## OH-terminated amorphous SiO2 (4.1 OH nm⁻²), NH3 adsorbed on a full inhibitor layer of (dimethylamino)trimethylsilane (bound by SiMe3(NMe2) + H* → SiC3H9* + C2H7N; 2.8 per nm²), surface cell area 1.45 nm²
transition-state theory on HSE06-D3(BJ)//r2SCAN+rVV10 results
remark: r2SCAN+rVV10 missed its lab check on layers' densities and losses; one patch of a glass that a learned potential made; the slab has a lower form
activation energy for molecular desorption from the Arrhenius equation at 250 °C: 0.21 eV
150 °C rate constant for desorption as the intact molecule, as log10(k/s⁻¹): 12.4
250 °C rate constant for desorption as the intact molecule, as log10(k/s⁻¹): 12.9

## bare W(110), trimethoxy(propyl)silane adsorbed, 1.13 nm² cell
transition-state theory on optB88-vdW//r2SCAN+rVV10 results
remark: not checked against measurements; the adsorbed molecule has a nearly broken bond
activation energy for molecular desorption from the Arrhenius equation at 250 °C: 1.95 eV
150 °C rate constant for desorption as the intact molecule, as log10(k/s⁻¹): -1.5
250 °C rate constant for desorption as the intact molecule, as log10(k/s⁻¹): 3.0
350 °C rate constant for desorption as the intact molecule, as log10(k/s⁻¹): 6.0
450 °C rate constant for desorption as the intact molecule, as log10(k/s⁻¹): 8.1

## clean (0001) surface of ruthenium, 1,3-dimethylimidazol-2-ylidene adsorbed, surface cell area 1.01 nm²
transition-state theory on rev-vdW-DF2//r2SCAN+rVV10 results
remark: this method missed its lab check on desorption
activation energy for molecular desorption from the Arrhenius equation at 250 °C: 2.74 eV
150 °C rate constant for desorption as the intact molecule, as log10(k/s⁻¹): -13.1
250 °C rate constant for desorption as the intact molecule, as log10(k/s⁻¹): -6.8
350 °C rate constant for desorption as the intact molecule, as log10(k/s⁻¹): -2.6
450 °C rate constant for desorption as the intact molecule, as log10(k/s⁻¹): 0.4

## amorphous Si3N4 with 4.3×10¹⁴ cm⁻² NH2 and 4.3×10¹⁴ cm⁻² NH, bis(ethylcyclopentadienyl)ruthenium adsorbed on a full inhibitor layer of butylamine (bound by BuNH2 → C4H11N*; 1.7 per nm²), surface cell area 1.16 nm²
transition-state theory on rev-vdW-DF2//r2SCAN+rVV10 results
remark: not checked against measurements; one patch of a glass that a learned potential made; the reference layer relaxed to a lower form; the slab has a lower form; with estimated vibrations
activation energy for molecular desorption from the Arrhenius equation at 250 °C: 0.85 eV
150 °C rate constant for desorption as the intact molecule, as log10(k/s⁻¹): 8.1
250 °C rate constant for desorption as the intact molecule, as log10(k/s⁻¹): 10.1
350 °C rate constant for desorption as the intact molecule, as log10(k/s⁻¹): 11.4